Formula, Space group, Functional, Result
trigonal CsNaCeF6, P-31c, r2SCAN shifted to the HSE06 gap, energy at which direct absorption first reaches 1 per micrometre 5.74 eV; computed blueshift of the absorption onset from the bandgap 0.26 eV; energy at which direct absorption first reaches 10 per micrometre 6.00 eV; absorption coefficient at 589 nm from direct transitions 0.00 per μm; theoretical maximum power conversion efficiency of a 0.5 μm thick solar cell from direct absorption 0.0 %
orthorhombic VRu, Pmma, r2SCAN meta-GGA, largest sphere-integrated spin magnetisation 0.63 μ_B; energy of the lowest competing magnetic order relative to the lowest altermagnetic order -14 meV per magnetic atom